Calculated properties

At the rev-vdW-DF2 level, neutral W on the S site in WSeS (P-6m2) (pure-element reservoirs, 24-atom supercell) shows a formation energy of 6.42 eV. According to HSE, a neutral interstitial N atom in Ti3Mo2Al (P4/mmm) (pure-element reservoirs, 24-atom supercell) (remark: doubtful: it includes the strain energy of another functional's geometry) has a formation energy of -2.29 eV. At the HSE level, a neutral Hg-on-Cd antisite (site 1 of 2) in Cd2HgZn3Se6 (Cm) (36-atom cell, from the pure elements) shows a formation energy of 0.92 eV. At the GGA-PBEsol level, a neutral Hf monovacancy in Hf2TiNi4Ge4 (Immm) (pure-element reservoirs, 33-atom supercell) shows a formation energy of 3.80 eV. According to GGA-PBEsol, a neutral Mo monovacancy in Ti3MoSi4 (Pmmm) (pure-element reservoirs, 32-atom supercell) has a formation energy of 1.18 eV. At the MACE-MPA-0 (machine-learned potential) level, a neutral Sb monovacancy (site 1 of 2) in Sr2Sb2O7 weberite (pure-element reservoirs, 44-atom supercell) shows a formation energy of 13.24 eV. At the PET-MAD-S 1.6 (machine-learned potential) level, a neutral C monovacancy in Sc8C3N (R-3m) (pure-element reservoirs, 24-atom supercell) shows a formation energy of 2.33 eV. According to HSE, a neutral Se interstitial in AgCuIn2Se2Te2 (C2) (pure-element reservoirs, 32-atom supercell) (remark: doubtful: it includes the strain energy of another functional's geometry) has a formation energy of 1.29 eV. According to r2SCAN+SOC, neutral Ru on the Ta site in TaRuRh2 (P4/mmm) (pure-element reservoirs, 32-atom supercell) (remark: doubtful: it includes the strain energy of another functional's geometry) has a formation energy of 2.52 eV. According to PET-OMat-S (machine-learned potential), neutral Cd on the Mg site (site 2 of 3) in Mg3Cd3S5Se (Pm) (pure-element reservoirs, 24-atom supercell) has a formation energy of 1.53 eV. According to GGA-PBEsol, a neutral K monovacancy (13-fold site) in ordered KNaS0.5Se0.5 (P4mm) (pure-element reservoirs, 24-atom supercell) has a formation energy of 2.98 eV. According to HSE, a neutral F interstitial in La2NbO5 (I4/m) (32-atom cell, from the pure elements) (remark: doubtful: it includes the strain energy of another functional's geometry) has a formation energy of -1.05 eV. At the SevenNet-l3i5 (machine-learned potential) level, a neutral N monovacancy in Y4N2S2Se (C2/m) (pure-element reservoirs, 27-atom supercell) shows a formation energy of 3.15 eV. According to DFT-LDA, a neutral Al monovacancy in Ga2AlBAs4 (R3m) (pure-element reservoirs, 72-atom supercell) (remark: doubtful: it includes the strain energy of another functional's geometry) has a formation energy of 2.96 eV. According to HSE, a neutral Zn monovacancy (site 2 of 5) in ordered Mg0.25Cd0.125Zn0.625O (P3m1) (pure-element reservoirs, 64-atom supercell) (remark: doubtful: it includes the strain energy of another functional's geometry) has a formation energy of 6.81 eV. According to BLYP, a neutral interstitial H atom in ZrInSb2 (Amm2) (pure-element reservoirs, 24-atom supercell) (remark: doubtful: it includes the strain energy of another functional's geometry) has a formation energy of 0.80 eV. At the SevenNet-0 (machine-learned potential) level, a neutral As monovacancy (site 1 of 3) in In4AlN2As3 (P1) (pure-element reservoirs, 30-atom supercell) shows a formation energy of 0.24 eV. According to HSE, a neutral Zr vacancy in ScZrIrAg (F-43m) (32-atom cell, from the pure elements) (remark: doubtful: it includes the strain energy of another functional's geometry) has a formation energy of 1.04 eV. According to r2SCAN+D3(BJ), a neutral F monovacancy (site 1 of 2) in Cd4OF6 (P42/nmc) (pure-element reservoirs, 44-atom supercell) has a formation energy of 4.71 eV. At the GGA-PBEsol level, a neutral Sn monovacancy (next to 5 Ni and 1 Sn) in Ni7Sn8 (P2/m) (nickel-rich, 30 atoms/cell) shows a formation energy of 1.61 eV. According to DFT-LDA, a neutral Ti monovacancy in ScTi2Al4 (I4/mmm) (pure-element reservoirs, 28-atom supercell) (remark: doubtful: it includes the strain energy of another functional's geometry) has a formation energy of 2.62 eV. At the PET-OMat-S (machine-learned potential) level, a neutral Cd vacancy (site 1 of 2) in MgCd2Zn3S6 (P3m1) (48-atom cell, from the pure elements) shows a formation energy of 3.19 eV. According to GGA-PBEsol, neutral Sc on the Rh site (site 2 of 2) in Sc4FeRh3 (I4/mmm) (pure-element reservoirs, 32-atom supercell) has a formation energy of 2.82 eV. At the GGA-PBEsol level, a neutral O monovacancy (site 4 of 4) in Gd2Si2O7 (P21/c) (pure-element reservoirs, 44-atom supercell) shows a formation energy of 5.90 eV. According to r²SCAN, a neutral Se monovacancy (site 1 of 2) in ordered La2S0.5Se2.5 (Immm) (pure-element reservoirs, 30-atom supercell) has a formation energy of 4.21 eV. According to PET-OMat-S (machine-learned potential), a neutral Ga monovacancy in BaAg2GaGe (P4/nmm) (pure-element reservoirs, 30-atom supercell) has a formation energy of 0.87 eV. According to HSE, a neutral Ag interstitial in LaAg8Zn4 (C2/m) (pure-element reservoirs, 26-atom supercell) (remark: doubtful: it includes the strain energy of another functional's geometry) has a formation energy of 2.26 eV. At the r2SCAN+D3(BJ)-ATM level, a neutral Ga monovacancy (site 2 of 2) in ordered In0.5Ga0.5N (Cc) (pure-element reservoirs, 32-atom supercell) shows a formation energy of 7.55 eV. At the GGA-PBEsol level, neutral Pt on the Co site in Mn6CoPt (P4/mmm) (pure-element reservoirs, 32-atom supercell) (remark: doubtful) shows a formation energy of -0.41 eV. At the HSE level, a neutral interstitial B atom in ZrTaC2 (R-3m) (pure-element reservoirs, 32-atom supercell) (remark: doubtful: it includes the strain energy of another functional's geometry) shows a formation energy of 3.10 eV. According to GGA-PBEsol, neutral Al on the Ga site (site 3 of 3) in Sc2Ga8Al (P4/mmm) (pure-element reservoirs, 44-atom supercell) has a formation energy of 0.13 eV. At the GGA-PBEsol level, a neutral Pd interstitial in HfPdSi (Pnma) (24-atom cell, from the pure elements) shows a formation energy of 4.44 eV.